DFT results

| crystal | space group | theory | remark | net magnetization [μ_B/atom] |
|---|---|---|---|---|
| trigonal BaGe2H | P3m1, no. 156 | r²SCAN+rVV10 | - | 0.00 |
| tetragonal IrReSi3 | P-4c2, no. 116 | DFT-r2SCAN | - | 0.00 |
| monoclinic KMoNaO4 | C2/m, no. 12 | DFT-r2SCAN | - | 0.00 |
| orthorhombic AgCaFS | Ibam, no. 72 | DFT-r2SCAN | - | 0.00 |
| Lu2MgNiCd | Cmcm | DFT-r2SCAN | the magnetic order is undecided | 0.00 |
| BiGaS3 | Ama2 | optB86b-vdW | - | 0.00 |
| Ca2TiS4 | Cmmm | DFT-r2SCAN | - | 0.00 |
| tetragonal K2MgSiTe4 | I-42m, no. 121 | DFT-r2SCAN | - | 0.00 |
| CdThTeO6 | P312 | r²SCAN+rVV10 | - | 0.00 |
| CrB-type PtTh | - | DFT-r2SCAN | - | 0.00 |
| tetragonal CuGe3V4 | I4/mcm, no. 140 | DFT (LDA) | - | 0.00 |
| monoclinic Br6CaNaSc | Cc, no. 9 | r²SCAN+rVV10 | - | 0.00 |